{"compound": "CuPt", "space_group": "P-6m2, hexagonal", "method": "DFT-PBEsol", "mean Fermi speed [10⁵ m/s]": 7.246, "direction-averaged Drude plasma frequency [eV]": 6.931, "unscreened plasma energy in the basal plane [eV]": 7.644, "ω_p ∥ c [eV]": 5.219, "(ρλ)_avg over directions [10⁻¹⁶ Ω m²]": 8.025, "product of resistivity and electron mean free path in the ab plane [10⁻¹⁶ Ω m²]": 6.833}
{"compound": "AlInNSb", "space_group": "R3m, rhombohedral", "method": "PBE+D3(BJ)", "remark": "doubtful", "mean Fermi speed [10⁵ m/s]": 4.399}
{"compound": "omega-phase titanium", "system": "at 12 GPa", "method": "DFT (LDA)", "mean Fermi speed [10⁵ m/s]": 2.706}
{"compound": "Sn2CuAg", "space_group": "P3m1, trigonal", "method": "WC", "remark": "doubtful", "mean Fermi speed [10⁵ m/s]": 9.009}
{"compound": "Ag (silver)", "space_group": "Fm-3m, cubic", "method": "WC", "mean Fermi speed [10⁵ m/s]": 14.44}
{"compound": "B2 CuPd", "system": "+2.4% biaxial (001) strain at constant perpendicular cell length", "method": "DFT-PBEsol", "mean Fermi speed [10⁵ m/s]": 3.600, "direction-averaged Drude plasma frequency [eV]": 5.769, "unscreened plasma energy in the basal plane [eV]": 5.717, "ω_p ∥ c [eV]": 5.873, "(ρλ)_avg over directions [10⁻¹⁶ Ω m²]": 9.024, "product of resistivity and electron mean free path in the ab plane [10⁻¹⁶ Ω m²]": 9.191}
{"compound": "alpha-magnesium", "system": "ε_biax = +3% in the (10-10) plane", "method": "DFT-PBE", "remark": "doubtful", "mean Fermi speed [10⁵ m/s]": 9.870, "energy difference ΔE with respect to the unstrained lattice [meV atom⁻¹]": 4.476}
{"compound": "RhAl (rhodium aluminide)", "space_group": "P63/mmc, hexagonal", "method": "DFT (LDA)", "remark": "doubtful", "mean Fermi speed [10⁵ m/s]": 5.210}
{"compound": "hcp Re", "space_group": "P63/mmc", "system": "at 10 GPa", "method": "rev-vdW-DF2", "remark": "doubtful", "mean Fermi speed [10⁵ m/s]": 5.211}
{"compound": "D022 vanadium trialuminide", "method": "DFT (LDA)", "mean Fermi speed [10⁵ m/s]": 2.103}
{"compound": "ZnSe", "space_group": "Fm-3m", "method": "DFT-r2SCAN", "mean Fermi speed [10⁵ m/s]": 4.548, "relative energy vs. the sphalerite-type polymorph [meV atom⁻¹]": 321.7}
{"compound": "hcp rubidium", "space_group": "P63/mmc, hexagonal", "method": "PBEsol+D3(BJ)", "remark": "doubtful", "mean Fermi speed [10⁵ m/s]": 6.584}
{"compound": "dhcp lanthanum", "method": "vdW-DF", "remark": "doubtful", "mean Fermi speed [10⁵ m/s]": 2.355}
{"compound": "MoNi", "space_group": "Pm-3m, cubic", "method": "optB88-vdW", "remark": "doubtful", "mean Fermi speed [10⁵ m/s]": 3.192}
{"compound": "CdCu", "space_group": "P4/mmm, tetragonal", "system": "in the unit cell of PdCd", "method": "DFT-PBEsol", "remark": "doubtful", "mean Fermi speed [10⁵ m/s]": 13.75}
{"compound": "B2 AlIr", "space_group": "Pm-3m, cubic", "system": "-1.5% biaxial (001) strain at constant perpendicular cell length", "method": "DFT-PBEsol", "remark": "doubtful", "mean Fermi speed [10⁵ m/s]": 3.800}